First-principles data

| Compound | Symmetry | System | Theory | Remark | Surface energy [J/m²] |
|---|---|---|---|---|---|
| GaNi₂V | I4/mmm, tetragonal | (100) surface plane, 3.9 Å slab | PET-OMat-S (machine-learned potential) | - | 1.71 |
| GaIn₄P₄As | Imm2, orthorhombic | (010) surface plane, 6.2 Å slab | MACE-MPA-0 (machine-learned potential) | - | 0.57 |
| ZnAlPS | R3m | (11-20) surface, 13.4 Å film | HISS | doubtful: it includes the strain energy of another functional's geometry | 0.81 |
| GaIn₅Sb₆ | C2, monoclinic | (100) surface plane, 6.8 Å slab | PBEsol+D3(BJ) | doubtful: it includes the strain energy of another functional's geometry | 0.72 |
| Ti₃Ta₂C₅ | Immm, orthorhombic | (010) surface plane, 4.4 Å slab | hybrid DFT (HSE06) | doubtful: it includes the strain energy of another functional's geometry | 2.03 |
| Al₂GaRu₃ | Cmmm, orthorhombic | (010) surface plane, 6.3 Å slab | hybrid DFT (HSE06) | doubtful: it includes the strain energy of another functional's geometry | 2.48 |
| NbNaK₂O₄ | I4̄, tetragonal | (100) surface plane, 11.4 Å slab | BEEF-vdW | doubtful: it includes the strain energy of another functional's geometry | 0.45 |
| GaPd₂MgSr | I4̄m2, tetragonal | (100) surface plane, 8.4 Å slab | DFT (r2SCAN) | - | 0.95 |